Relaxed structures from a DFT study of Bi on As's site at the perfect screw dislocation in GaAs (F-43m)

They can include metastable forms and reference structures, such as a clean host or a free molecule. Learned potentials proposed many of the starting structures, and made any amorphous part.

The defect in the dipole's cell (As287BiGa288), relaxed in r2SCAN:
576
Lattice="21.2493 -19.6576 2.0034 20.655 19.6576 -2.0062 0 0 16.0337" pbc="T T T"
Ga 30.106 10.233 -0.976
As 27.774 9.467 -0.757
Ga 13.84 6.886 -0.674
As 13.844 9.339 -0.742
As 25.46 6.186 -0.562
Ga 16.156 10.177 -0.594
Ga 23.123 10.263 -0.567
As 16.155 12.632 -0.557
Ga 25.429 13.562 -0.594
As 18.509 6.124 -0.503
Ga 20.819 6.966 -0.486
As 20.809 9.421 -0.528
As 23.114 12.72 -0.506
Ga 18.463 13.476 -0.471
Ga 18.535 3.671 -0.359
As 18.44 15.93 -0.324
Ga 20.74 16.785 -0.295
Ga 40.734 0.403 0.024
As 20.665 19.234 -0.032
Ga 5.791 0.484 0.111
As 25.678 -3.681 0.392
Ga 14.121 -2.955 0.381
Ga 30.009 0.325 0.444
As 5.69 2.923 0.384
Ga 36.019 3.607 0.433
Ga 27.986 -2.846 0.481
As 33.718 2.747 0.582
Ga 8.005 3.695 0.62
As 11.852 -3.882 0.692
As 8.01 6.161 0.734
As 30.403 -6.951 0.845
Ga 11.811 -6.297 0.77
Ga 31.289 6.949 0.898
As 10.336 9.398 0.987
As 31.292 9.409 0.976
As 9.459 -6.969 1.117
Ga 10.33 6.937 1.065
Ga 32.714 -6.162 1.211
As 28.931 6.277 1.237
Ga 12.668 10.166 1.215
As 32.703 -3.681 1.312
As 12.726 2.783 1.331
Ga 26.613 10.284 1.291
Ga 28.883 3.862 1.379
As 15.017 6.089 1.377
As 17.324 9.378 1.428
As 24.294 9.457 1.421
As 26.615 12.745 1.362
Ga 14.983 13.447 1.434
Ga 7.041 -2.767 1.526
Ga 15.029 3.632 1.522
As 21.988 6.157 1.527
Ga 17.331 6.922 1.478
Ga 24.299 7.001 1.453
Ga 19.636 10.218 1.477
As 19.625 12.673 1.528
Ga 21.934 13.516 1.523
As 4.739 -3.637 1.584
Ga 35.032 -2.93 1.59
As 26.622 2.904 1.599
As 10.712 -0.568 1.659
As 19.705 2.851 1.682
Ga 22.006 3.701 1.667
As 21.9 15.968 1.68
As 34.895 -0.484 1.914
Ga 12.945 0.368 1.918
Ga 26.6 0.431 1.915
As 17.502 -0.453 2.025
As 24.332 -0.401 1.992
Ga 2.286 0.441 2.003
Ga 19.794 0.404 1.972
Ga 37.223 0.374 2.009
As 6.958 -0.332 2.095
As 20.015 -16.805 2.288
Ga 22.316 -15.951 2.305
As 22.191 -3.694 2.291
Ga 17.569 -2.904 2.276
Ga 24.492 -2.842 2.331
As 22.287 -13.498 2.443
As 19.92 -6.988 2.442
Ga 22.23 -6.147 2.448
As 15.268 -3.751 2.403
As 37.195 2.815 2.39
Ga 4.538 3.731 2.406
Ga 17.631 -12.741 2.489
Ga 24.598 -12.662 2.517
As 17.622 -10.283 2.54
As 24.593 -10.205 2.548
Ga 19.935 -9.444 2.492
Ga 15.28 -6.204 2.538
As 15.318 -13.583 2.582
As 26.909 -6.909 2.61
As 29.26 -3.633 2.621
Ga 10.611 -2.914 2.611
Ga 26.907 -9.364 2.682
As 9.177 3.012 2.721
Ga 32.475 3.635 2.717
Ga 12.967 -9.474 2.756
As 12.968 -7.025 2.772
Ga 29.24 -6.103 2.792
As 32.477 6.099 2.828
Ga 30.007 0.583 2.996
Ga 30.11 10.249 3.034
Ga 9.077 0.608 3.067
As 11.523 6.106 3.138
As 33.923 -7.042 3.207
Ga 8.288 -6.099 3.186
Ga 11.524 3.639 3.231
As 30.125 2.998 3.269
Ga 13.842 6.914 3.339
Ga 27.771 7.035 3.285
As 13.833 9.375 3.272
As 27.776 9.485 3.276
As 8.314 -3.629 3.36
Ga 31.56 -2.923 3.371
Ga 16.152 10.188 3.414
Ga 23.119 10.256 3.442
Ga 25.425 13.553 3.407
As 18.501 6.112 3.505
As 25.461 6.191 3.452
Ga 20.813 6.958 3.521
As 20.806 9.414 3.479
As 16.145 12.645 3.452
As 23.112 12.711 3.499
Ga 18.456 13.484 3.539
As 36.223 -3.756 3.574
Ga 3.544 -2.831 3.647
As 16.215 2.809 3.585
Ga 25.457 3.733 3.579
Ga 38.524 -2.906 3.699
As 23.162 2.887 3.698
Ga 18.524 3.657 3.65
As 18.428 15.939 3.689
Ga 20.728 16.792 3.718
As 38.461 -0.455 3.948
As 27.884 -0.347 3.91
As 3.388 -0.392 3.989
As 20.953 -0.425 4.003
Ga 16.262 0.371 3.968
Ga 23.229 0.438 3.976
Ga 40.753 0.403 4.001
As 20.64 19.24 3.994
As 13.935 -0.483 4.069
Ga 5.655 0.44 4.075
Ga 33.901 0.369 4.061
As 23.485 -16.769 4.285
Ga 18.845 -15.997 4.329
As 18.734 -3.728 4.295
Ga 21.032 -2.874 4.267
As 31.673 -0.582 4.349
Ga 18.759 -6.182 4.441
As 25.686 -3.644 4.398
Ga 14.077 -2.927 4.389
As 5.713 2.908 4.393
Ga 35.99 3.633 4.445
As 18.807 -13.541 4.471
As 25.764 -13.473 4.528
Ga 21.117 -12.696 4.456
As 21.106 -10.24 4.498
Ga 23.42 -9.401 4.535
As 16.451 -7.023 4.527
As 23.409 -6.944 4.477
Ga 27.989 -2.782 4.463
Ga 14.149 -12.766 4.632
Ga 16.457 -9.477 4.561
Ga 25.723 -6.103 4.569
As 33.683 2.787 4.621
Ga 28.077 -12.655 4.7
As 14.145 -10.313 4.708
As 28.077 -10.204 4.709
As 11.744 -3.662 4.678
Ga 8 3.833 4.68
Ga 11.758 -6.146 4.772
As 7.99 6.254 4.758
Ga 30.403 -9.426 4.94
As 30.412 -6.972 4.859
Ga 31.277 6.936 4.899
As 10.34 9.411 4.997
As 31.286 9.398 4.979
As 9.451 -6.945 5.134
Ga 10.335 6.953 5.072
Ga 32.765 -6.305 5.205
As 28.956 6.158 5.233
As 32.807 -3.89 5.288
Ga 12.667 10.18 5.257
Ga 26.596 10.303 5.301
As 12.718 2.733 5.368
Ga 28.952 3.687 5.353
As 15.012 6.069 5.38
As 17.323 9.374 5.431
As 24.288 9.454 5.432
As 26.596 12.752 5.377
Ga 7.061 -2.809 5.5
Ga 15.024 3.606 5.536
As 21.98 6.159 5.535
Ga 17.326 6.916 5.485
Ga 24.29 6.997 5.46
Ga 19.636 10.217 5.482
As 19.63 12.674 5.531
Ga 14.982 13.444 5.456
Ga 21.941 13.521 5.527
As 4.746 -3.652 5.583
Ga 35.075 -2.958 5.595
As 26.631 2.924 5.591
Ga 9.041 0.555 5.672
As 19.698 2.85 5.689
Ga 21.997 3.705 5.676
As 21.913 15.977 5.681
As 35.143 -0.507 5.936
Ga 26.725 0.486 5.885
As 17.494 -0.463 5.973
As 6.833 -0.389 6.024
As 24.426 -0.382 5.998
Ga 2.28 0.441 6.048
Ga 19.774 0.401 5.95
Ga 37.385 0.376 6.017
Ga 12.85 0.328 6.132
As 20.02 -16.808 6.295
Ga 22.319 -15.958 6.309
As 22.206 -3.683 6.307
Ga 17.558 -2.91 6.27
Ga 24.508 -2.825 6.348
As 22.291 -13.503 6.449
As 15.259 -3.763 6.384
As 37.201 2.812 6.378
Ga 4.538 3.731 6.388
Ga 17.633 -12.733 6.499
Ga 24.601 -12.662 6.526
Ga 19.937 -9.437 6.503
As 19.926 -6.982 6.456
Ga 15.275 -6.216 6.532
Ga 22.238 -6.139 6.459
As 15.319 -13.567 6.605
As 17.624 -10.277 6.554
As 24.591 -10.208 6.555
As 26.9 -6.93 6.612
As 29.225 -3.657 6.601
Ga 12.959 -9.485 6.728
Ga 26.909 -9.387 6.684
As 12.958 -7.029 6.718
As 9.171 2.868 6.654
Ga 29.22 -6.115 6.788
Ga 10.609 -3.015 6.825
Ga 32.435 3.64 6.764
As 32.459 6.105 6.841
As 31.659 -0.604 6.926
Ga 30.103 10.234 7.039
As 10.696 -0.59 7.083
As 11.508 6.099 7.141
Ga 8.267 -6.105 7.207
Ga 31.566 -3.029 7.177
Ga 11.48 3.637 7.206
Ga 27.768 7.024 7.242
As 33.915 -7.025 7.275
As 30.128 2.859 7.319
Ga 13.84 6.884 7.342
As 13.846 9.336 7.273
As 27.771 9.471 7.257
As 8.271 -3.649 7.401
Ga 16.157 10.177 7.423
Ga 23.119 10.266 7.449
Ga 25.425 13.569 7.423
As 18.506 6.124 7.514
As 25.461 6.185 7.453
Ga 20.815 6.968 7.53
As 20.807 9.423 7.489
As 16.156 12.632 7.459
As 23.112 12.722 7.511
Ga 18.464 13.475 7.546
As 36.217 -3.76 7.609
Ga 3.561 -2.822 7.648
As 16.232 2.814 7.601
Ga 25.472 3.73 7.601
Ga 38.515 -2.908 7.721
As 23.166 2.89 7.696
Ga 18.526 3.672 7.656
As 18.441 15.929 7.693
Ga 20.74 16.785 7.721
Ga 33.812 0.324 7.862
As 38.454 -0.461 8.018
As 3.488 -0.379 8.002
As 20.927 -0.42 7.996
As 27.785 -0.388 7.978
Ga 16.425 0.379 7.972
Ga 23.22 0.44 7.95
Ga 40.736 0.403 8.04
As 20.665 19.234 7.985
As 14.185 -0.506 8.057
Ga 5.791 0.484 8.128
As 23.483 -16.766 8.297
Ga 18.844 -15.987 8.331
As 18.72 -3.721 8.3
Ga 21.021 -2.868 8.27
Ga 29.998 0.55 8.321
Ga 18.75 -6.176 8.448
As 25.698 -3.657 8.41
Ga 14.12 -2.956 8.398
As 5.692 2.923 8.401
Ga 35.988 3.61 8.435
As 18.812 -13.536 8.477
As 25.768 -13.471 8.539
Ga 21.122 -12.695 8.461
As 21.109 -10.241 8.505
Ga 23.422 -9.402 8.544
As 16.439 -7.015 8.537
As 23.411 -6.947 8.487
Ga 28.012 -2.811 8.499
Ga 14.131 -12.748 8.646
Ga 16.446 -9.472 8.571
Ga 25.726 -6.111 8.576
As 33.68 2.736 8.6
Ga 8.006 3.695 8.637
Ga 28.074 -12.632 8.744
As 14.124 -10.284 8.717
As 28.078 -10.183 8.734
As 11.852 -3.883 8.708
Ga 11.81 -6.298 8.787
As 8.011 6.16 8.751
As 30.405 -6.949 8.862
Ga 31.284 6.958 8.91
Ga 30.411 -9.414 8.952
As 10.337 9.397 9.003
As 31.29 9.416 8.992
As 9.458 -6.968 9.133
Ga 10.331 6.937 9.082
Ga 32.713 -6.152 9.224
As 28.937 6.259 9.223
Ga 12.67 10.164 9.228
As 32.699 -3.667 9.324
As 12.725 2.783 9.348
Ga 28.946 3.835 9.267
Ga 26.609 10.293 9.299
As 15.017 6.089 9.394
As 17.324 9.378 9.445
As 24.292 9.46 9.435
As 26.613 12.752 9.376
Ga 14.983 13.447 9.449
Ga 7.041 -2.765 9.543
Ga 15.027 3.632 9.539
As 21.985 6.159 9.541
Ga 17.33 6.922 9.495
Ga 24.296 7.004 9.463
Ga 19.635 10.219 9.495
As 19.625 12.674 9.545
Ga 21.933 13.517 9.54
As 4.738 -3.632 9.601
Ga 35.033 -2.929 9.604
As 26.655 2.913 9.593
As 10.711 -0.568 9.675
As 19.694 2.85 9.694
Ga 21.991 3.702 9.675
As 21.899 15.969 9.698
As 34.893 -0.484 9.927
Ga 12.945 0.368 9.935
Ga 26.604 0.446 9.924
As 17.5 -0.454 10.043
As 24.339 -0.394 10.006
Ga 2.287 0.441 10.019
Ga 19.791 0.404 9.991
Ga 37.222 0.373 10.022
As 6.958 -0.331 10.112
As 20.02 -16.805 10.299
Ga 22.32 -15.95 10.319
As 22.196 -3.691 10.308
Ga 17.568 -2.905 10.292
Ga 24.497 -2.835 10.348
As 15.268 -3.752 10.42
As 37.195 2.816 10.379
Ga 4.538 3.731 10.422
As 22.289 -13.497 10.458
Ga 17.629 -12.742 10.503
Ga 24.599 -12.66 10.533
Ga 19.934 -9.443 10.507
As 19.922 -6.987 10.459
Ga 22.232 -6.143 10.464
As 15.313 -13.583 10.599
As 17.62 -10.284 10.557
As 24.595 -10.202 10.564
As 26.912 -6.904 10.626
Ga 15.279 -6.205 10.554
As 29.269 -3.627 10.637
Ga 10.611 -2.913 10.628
Ga 26.908 -9.36 10.698
As 9.176 3.012 10.739
Ga 32.484 3.649 10.729
Ga 12.966 -9.476 10.772
As 12.968 -7.026 10.787
Ga 29.244 -6.098 10.807
As 32.481 6.111 10.839
Ga 30.028 0.603 10.929
Ga 9.076 0.608 11.084
Ga 30.112 10.253 11.05
As 33.925 -7.045 11.215
Ga 8.288 -6.097 11.202
As 30.129 3.018 11.206
Ga 11.524 3.639 11.248
As 11.523 6.106 11.155
Ga 27.769 7.041 11.272
As 13.833 9.375 11.287
As 27.776 9.488 11.275
As 8.314 -3.627 11.377
Ga 31.565 -2.907 11.388
Ga 13.841 6.915 11.356
Ga 16.152 10.189 11.432
Ga 25.425 13.552 11.424
As 18.502 6.113 11.522
As 25.461 6.195 11.459
Ga 20.813 6.959 11.537
As 20.806 9.414 11.496
Ga 23.12 10.256 11.458
As 16.144 12.645 11.469
As 23.112 12.711 11.517
As 36.224 -3.755 11.589
As 16.214 2.809 11.603
Ga 25.443 3.739 11.562
Ga 18.455 13.485 11.557
Ga 38.524 -2.906 11.714
Ga 3.543 -2.83 11.666
As 23.152 2.888 11.694
Ga 18.523 3.657 11.667
As 18.426 15.94 11.706
Ga 20.727 16.793 11.736
As 27.912 -0.332 11.903
As 38.46 -0.454 11.963
As 3.387 -0.392 12.007
As 20.959 -0.423 12.019
Ga 16.262 0.371 11.985
Ga 23.236 0.441 11.992
Ga 40.752 0.404 12.016
As 20.638 19.241 12.01
As 13.935 -0.483 12.086
Ga 5.655 0.441 12.092
Ga 33.899 0.358 12.079
As 23.485 -16.769 12.301
Ga 18.846 -15.995 12.332
As 18.735 -3.726 12.31
Ga 21.034 -2.872 12.282
As 25.693 -3.638 12.414
Ga 14.077 -2.926 12.405
As 31.657 -0.565 12.361
As 5.712 2.908 12.41
Ga 36.031 3.643 12.439
As 18.808 -13.539 12.485
As 25.764 -13.474 12.544
Ga 21.119 -12.695 12.471
As 21.108 -10.238 12.513
As 16.453 -7.02 12.543
As 23.412 -6.94 12.493
Ga 18.761 -6.179 12.457
Ga 27.997 -2.771 12.476
Ga 16.459 -9.474 12.578
Ga 23.422 -9.398 12.551
Ga 25.727 -6.098 12.585
As 33.74 2.792 12.595
Ga 14.153 -12.758 12.651
Ga 28.077 -12.656 12.716
As 14.147 -10.307 12.725
As 28.077 -10.204 12.724
As 11.744 -3.66 12.694
Ga 7.999 3.833 12.697
Ga 11.759 -6.144 12.787
As 7.989 6.254 12.775
As 30.413 -6.974 12.873
Ga 31.293 6.942 12.912
Ga 30.403 -9.428 12.955
As 10.339 9.41 13.014
As 31.289 9.404 12.995
As 9.451 -6.942 13.15
Ga 10.335 6.953 13.089
Ga 32.769 -6.316 13.213
Ga 28.865 3.767 13.202
As 28.951 6.209 13.23
As 32.816 -3.904 13.287
Ga 12.666 10.179 13.273
Ga 26.601 10.293 13.314
As 12.719 2.733 13.386
As 15.012 6.071 13.398
As 17.323 9.375 13.448
As 24.29 9.452 13.447
As 26.599 12.744 13.391
Ga 7.06 -2.809 13.517
Ga 17.327 6.916 13.502
Ga 24.293 6.996 13.474
Ga 19.637 10.217 13.5
As 19.63 12.674 13.548
Ga 14.981 13.444 13.473
Ga 21.941 13.521 13.545
As 4.746 -3.653 13.601
Ga 35.076 -2.959 13.612
As 26.592 2.933 13.576
Ga 15.026 3.607 13.555
As 21.983 6.158 13.55
Ga 9.041 0.555 13.69
As 19.703 2.851 13.704
Ga 22.004 3.705 13.687
As 21.912 15.976 13.698
Ga 26.752 0.491 13.884
As 17.497 -0.46 13.989
As 35.144 -0.507 13.956
As 6.833 -0.389 14.042
As 24.445 -0.376 14.012
Ga 19.778 0.402 13.966
Ga 37.386 0.378 14.032
Ga 12.85 0.328 14.15
Ga 2.278 0.441 14.066
As 20.016 -16.807 14.305
Ga 22.316 -15.958 14.323
As 22.207 -3.681 14.322
Ga 17.56 -2.908 14.286
As 15.261 -3.759 14.4
Ga 24.51 -2.823 14.362
As 37.209 2.814 14.392
Ga 4.534 3.73 14.404
As 22.289 -13.504 14.465
Ga 17.64 -12.727 14.514
Ga 24.6 -12.663 14.542
Ga 19.941 -9.434 14.518
As 19.929 -6.979 14.472
Ga 15.278 -6.212 14.549
Ga 22.24 -6.137 14.475
As 15.329 -13.558 14.62
As 17.629 -10.271 14.57
As 24.59 -10.21 14.571
As 26.899 -6.934 14.628
As 29.228 -3.661 14.619
Ga 12.963 -9.477 14.745
Ga 26.908 -9.39 14.699
As 12.96 -7.024 14.734
As 9.171 2.868 14.671
Ga 32.602 3.679 14.707
Ga 29.219 -6.117 14.802
Ga 10.609 -3.015 14.841
As 32.493 6.132 14.851
As 31.682 -0.656 14.973
As 10.696 -0.59 15.1
Ga 8.267 -6.106 15.224
Ga 31.585 -3.07 15.185
Ga 11.479 3.638 15.223
As 11.508 6.1 15.158
As 33.914 -7.027 15.291
Bi 30.136 2.774 15.294
Ga 27.767 7.019 15.273
As 8.271 -3.65 15.418
As 36.215 -3.761 15.627
As 16.238 2.815 15.619
Ga 25.473 3.733 15.617
Ga 38.514 -2.907 15.739
Ga 3.561 -2.823 15.666
As 23.169 2.889 15.712
Ga 33.822 0.334 15.885
As 38.452 -0.459 16.036
As 3.487 -0.38 16.019
As 20.933 -0.418 16.01
As 27.761 -0.433 16.004
Ga 16.427 0.38 15.989
Ga 23.228 0.439 15.964
As 14.186 -0.505 16.074
As 23.478 -16.766 16.314
Ga 18.849 -15.988 16.347
As 18.723 -3.717 16.316
Ga 21.024 -2.866 16.286
As 18.813 -13.536 16.494
Ga 21.121 -12.697 16.478
As 21.107 -10.244 16.522
As 23.403 -6.957 16.503
Ga 18.755 -6.17 16.464
As 25.766 -13.472 16.556
Ga 16.458 -9.459 16.588
Ga 23.418 -9.409 16.561
As 16.445 -7.005 16.553
Ga 25.715 -6.129 16.593
Ga 14.152 -12.719 16.663
As 14.138 -10.262 16.734
Ga 28.073 -12.633 16.761
As 28.077 -10.184 16.751
Ga 30.41 -9.415 16.969
